First-principles data

- PtNi3 [Pmmm], uniaxially strained by +2.4% along [010]: GGA-PBEsol density of states within about 0.2 eV of the Fermi energy 1.571 states/eV per atom, spin polarisation near the Fermi level -71.94 %, maximum local spin moment 0.728 Bohr magnetons, strain energy 3.171 meV per atom, uniaxial stress (+ tensile, − compressive) 4.002 GPa
- PbSi5N8 [I-4]: GGA-PBEsol directionally averaged hole effective mass (harmonic mean) 1.229 m_0
- SnPtS2Se2, sheet, isotropic in-plane strain of +1.2%: HSEsol (remark: doubtful) electron affinity χ 4.89 eV
- La2Ni5Cu5 [Amm2]: optB88-vdW density of states within about 0.4 eV of the Fermi energy 0.548 states/eV per atom